We ran r²SCAN on Sc₅Ni₂Ru [I4/mcm, No. 140] and found that its dip position in the reflection spectrum is 530 nm and its reflectivity at the dip wavelength is 51 %.
We ran r²SCAN on Fe2HfSb [Fm-3m] and found that its dip position in the reflection spectrum is 500 nm and its reflectivity at the dip wavelength is 41 %.
When Ru₃IrO₈ [Immm, No. 71] is calculated with r²SCAN, the dip position in the reflection spectrum is 500 nm and the reflectivity at the dip wavelength is 14 %.
We ran r²SCAN on LaNiPtSb₂ [P4/nmm, No. 129] and found that its dip position in the reflection spectrum is 400 nm and its reflectivity at the dip wavelength is 41 %.